Calculated properties

AlGa5N5P (P3m1, no. 156), +3% biaxial strain in the (0001) plane
functional: PET-OMAD-S (machine-learned potential)
E_strained − E_unstrained: 21.51 meV/atom
average of the two in-plane principal stresses (tension taken as positive): 8.736 GPa

Al6Sn (C2/m, no. 12)
functional: PET-OMat-S (machine-learned potential)
lowest zone-center optical phonon frequency (negative if imaginary): 32.73 cm^-1